Simulation summary

Within PET-OMat-S (machine-learned potential), Zr₅In [P6̄2m] is found to have a bulk elastic modulus of 90 GPa.

Within DFT-PBEsol, LiTlRuH6 [P312] is found to have a bulk elastic modulus of 40 GPa.

Within DFT-PBEsol, CaYAuAg [F4̄3m] is found to have a bulk elastic modulus of 70 GPa.

Within DFT-PBEsol, Te [P3121] (at 1 GPa) is found to have a bulk elastic modulus of 44 GPa. Experiment gives Te (P3121) at ambient pressure a bulk modulus of 23 GPa (298 K, isothermal).